According to r²SCAN, a neutral Ta-on-Ir antisite defect (TaIr) in Co₆IrTa in P4/mmm, no. 123 (32-atom cell) has an average outward relaxation of the first-neighbor shell around the defect of 0.030 angstrom and a maximum change in position of a host atom of 0.076 angstrom. At the GGA-PBEsol level, a (100)-oriented film of SbSiTi (about 9 Å thick (on the ordered crystal's own axes)) shows a WF of 4.32 eV. At the SG4 level, Mg₅S₄Se in I4/mmm, no. 139 shows a bulk modulus of 77 GPa. According to r2SCAN+D3(BJ), VSn2S6 in R-3 has an atomic volume of 21.3 Å³ per atom. At the GGA-PBEsol level, Sn substituting for Mg (next to 12 Cu, 1 In and 3 Mg) in Mg3Cu8In in P3m1 (1 in 9) shows a substitution energy of 0.23 eV. According to r²SCAN, a (110)-oriented film of Nb₈Pt (about 14 Å thick, with Mo for the outermost Nb) has a near-Fermi-level density of states (DOS, window half-width ≈ 0.2 eV) of 0.955 states/eV per atom. According to GGA-PBEsol, Zn substituting for Ga in Sc2Ag3Ga2 in C2/m (1 in 8) has a near-Fermi-level density of states (DOS, window half-width ≈ 0.4 eV) of 0.563 states/eV per atom. According to r²SCAN, Co₅Hf₄Zr in P4/mmm, no. 123 has a theoretical energy band gap of 0.00 eV. At the r²SCAN level, Au₆MgPd in I4/mmm, no. 139 shows a near-Fermi-level density of states (DOS, window half-width ≈ 0.2 eV) of 0.288 states/eV per atom. At the r²SCAN level, YSc2Al3N6 in P2/m (remark: doubtful: it includes the strain energy of another functional's geometry) shows a formation energy per atom of -1.53 eV per atom. At the r²SCAN level, a neutral Ni-site vacancy (VNi) in NiO₄Te in Imma, no. 74 (24-atom cell, from the pure elements) (remark: not the ground state) shows an E_form of 3.06 eV. According to GGA-PBEsol, a neutral F-site vacancy (VF) (site 2 of 5) in AgBaF₅ in P1̄, no. 2 (28-atom cell, from the pure elements) has an E_form of 2.13 eV. At the HSE level, the (100) surface of Ag7In3 in C2/m (14.6 Å film) shows a WF of 4.14 eV. At the r²SCAN level, BiMnSbSc₃Zr₃ in P6̄, no. 174 shows a crystal density of 6.350 g/cm³, an avg. NN distance rNN of 2.892 angstrom, a cell parameter a of 7.731 angstrom, a length of lattice vector c of 4.013 angstrom, a mean bond length at the Sb site for 9-fold coordination of 3.060 angstrom and a mean bond length at the Bi site for 9-fold coordination of 3.116 angstrom. At the GGA-PBEsol level, a (112̄0)-oriented surface of Mo₂NiRu₃ in P3m1, no. 156 (6.8 Å film) shows an E_surf of 3.07 J/m². According to rVV10, a neutral Cl-site vacancy (VCl) (next to 3 Mn) in Cl₆MgMn₂ in C2/m, no. 12 (36-atom cell) (remark: not the ground state) has a net spin magnetization integrated over the cell of 39 μ_B and a maximum local spin moment of 4.425 μ_B. At the PET-OMAD-S (machine-learned potential) level, Si replacing Se (SiSe) in stannite Cu₂GeSe₄Zn (1 in 16) shows a substitution energy of 1.92 eV. At the r²SCAN level, a neutral Al-site vacancy (VAl) (site 1 of 3) in Ag₃Al₆Zn in P3̄m1, no. 164 (40-atom cell, from the pure elements) shows an E_form of 0.96 eV. According to r2SCAN+D3(BJ), AuO₂PoRb₅ in P4/mmm, no. 123 has a theoretical widest gap in the density of states around EF of 1.369 eV and a theoretical energy gap between occupied and unoccupied states of 1.369 eV. At the HSE level, a (100)-oriented surface of Ag₃Pd in Pmmn, no. 59 (7.0 Å film) (remark: doubtful: it includes the strain energy of another functional's geometry) shows an E_surf of 0.89 J/m². At the LDA level, an As substitutional (AsTi) (11-fold site) in omega-phase Ti (1 in 36) (remark: doubtful: it includes the strain energy of another functional's geometry) shows a substitution energy of -1.56 eV. At the GGA-PBEsol level, a (010) film of Sr2ScSbO6 (about 11 Å thick, with S for the outermost O) shows an E_vac − E_CBM of 5.26 eV. At the vdW-DF-cx level, Au4In5Sn3 in R3m shows a near-Fermi-level density of states (DOS, window half-width ≈ 0.4 eV) of 0.358 states/eV per atom. At the GGA-PBEsol level, a neutral B-on-As antisite defect (BAs) (site 1 of 2) in AsB₃N₂ in P3m1, no. 156 (48-atom cell) shows a near-Fermi-level density of states (DOS, window half-width ≈ 0.4 eV) of 0.093 states/eV per atom.